Computed values

Within r²SCAN, RhPd2PtSn2 (space group Pmc21) is found to have a bare Drude plasma energy of 3.01 eV, a lowest bare plasma energy over all polarisations of 2.47 eV, a lowest plasmon frequency of 16.72 eV, a localized surface plasmon resonance quality factor −ε1/ε2 at 633 nm of 0.23, a percentage of solar radiation absorbed by an opaque slab of 40 % and a visible transmittance T_vis at a film thickness of 10 nm of 27 %.

Within r²SCAN, Fe4Co3 (space group R-3m) is found to have a bare Drude plasma energy of 6.78 eV, a lowest bare plasma energy over all polarisations of 6.62 eV, a lowest plasmon frequency of 7.00 eV, a localized surface plasmon resonance quality factor −ε1/ε2 at 633 nm of 0.28, a percentage of solar radiation absorbed by an opaque slab of 35 % and a visible transmittance T_vis at a film thickness of 10 nm of 25 %.

Sr2BiPoO6 (space group P21/c) was studied in r²SCAN, where its bare Drude plasma energy equals 2.93 eV, its lowest bare plasma energy over all polarisations equals 2.79 eV, its lowest plasmon frequency equals 1.26 eV, its interband absorption onset energy equals 2.39 eV, its optical transparency window width ΔE above the plasmon equals 1.13 eV and its percentage of solar radiation absorbed by an opaque slab equals 73 %.

Within r²SCAN, Nb5Cu4Ge4 (space group I4/m, #87) is found to have a bare Drude plasma energy of 2.47 eV, a lowest bare plasma energy over all polarisations of 2.18 eV, a lowest plasmon frequency of 19.09 eV, a percentage of solar radiation absorbed by an opaque slab of 45 %, a visible transmittance T_vis at a film thickness of 10 nm of 24 % and a spectral extent of optical hyperbolicity of 0.00 eV.

Within r2SCAN+rVV10, PdPtTe3 (space group R-3m) is found to have a bare Drude plasma energy of 3.95 eV, a lowest bare plasma energy over all polarisations of 2.69 eV, a lowest plasmon frequency of 18.57 eV, a localized surface plasmon resonance quality factor −ε1/ε2 at 633 nm of 0.50, a percentage of solar radiation absorbed by an opaque slab of 33 % and a visible transmittance T_vis at a film thickness of 10 nm of 23 %.

BaMg10Ag2 (space group Fmmm, #69) was studied in r²SCAN, where its bare Drude plasma energy equals 4.57 eV, its lowest bare plasma energy over all polarisations equals 4.08 eV, its lowest plasmon frequency equals 9.81 eV, its localized surface plasmon resonance quality factor −ε1/ε2 at 633 nm equals 1.4, its percentage of solar radiation absorbed by an opaque slab equals 21 % and its visible transmittance T_vis at a film thickness of 10 nm equals 27 %.

Within r²SCAN, ordered Mg0.5Zn0.5Au (space group P4/mmm, #123) is found to have a bare Drude plasma energy of 8.55 eV, a lowest bare plasma energy over all polarisations of 8.33 eV, a localized surface plasmon resonance quality factor −ε1/ε2 at 633 nm of 0.85, a percentage of solar radiation absorbed by an opaque slab of 19 %, a visible transmittance T_vis at a film thickness of 10 nm of 17 % and a spectral extent of optical hyperbolicity of 0.00 eV.

Within r2SCAN+rVV10, Pd3In2Bi2 (space group R-3m, #166) is found to have a bare Drude plasma energy of 5.06 eV, a lowest bare plasma energy over all polarisations of 4.84 eV, a lowest plasmon frequency of 11.42 eV, a localized surface plasmon resonance quality factor −ε1/ε2 at 633 nm of 0.24, a percentage of solar radiation absorbed by an opaque slab of 37 % and a visible transmittance T_vis at a film thickness of 10 nm of 29 %.